## HfCuSiAs (P4/nmm), electrons
r²SCAN with spin–orbit coupling results
remark: The undoped crystal's own electrons and holes change the coefficient by 10 μV/K or more up to 10²¹ per cm³ at 300 K, up to 10²¹ at 600 K and up to 10²¹ at 900 K, and the second set's often at heavier doping and lower temperature too. Those values hang on the overlap, and on giving electrons and holes the same relaxation time. r2SCAN can close a real gap
peak τ-scaled power factor σS²/τ at 300 K: 0.82 ×10¹⁰ W/(m K² s)
peak τ-scaled power factor σS²/τ at 600 K: 4.5 ×10¹⁰ W/(m K² s)
peak τ-scaled power factor σS²/τ at 900 K: 7.5 ×10¹⁰ W/(m K² s)